Calculated properties

[r2SCAN+rVV10] Rb₂CdU₃S₈ (space group R3m): spin splitting between the valence band edges = 1.62 eV, E_CBM(opposite spin) − E_CBM = 0.84 eV